Calculated properties

baddeleyite-type hafnium dioxide, Sn_Hf-N_i, minimum-energy configuration at every charge state by DFT-HSE06 (remark: the supercell may bias an open shell's anisotropy; not checked against measurements) -> algebraically smallest eigenvalue of P_ij, the elastic dipole tensor, in the 0 charge state (positive if the crystal expands) -3.7 eV, P_2 (q = 0), elastic dipole tensor eigenvalue with P_1 ≤ P_2 ≤ P_3 (positive for expansion) 9.3 eV, largest eigenvalue of the defect force-dipole tensor at charge 0 (positive when the defect expands the lattice) 14.5 eV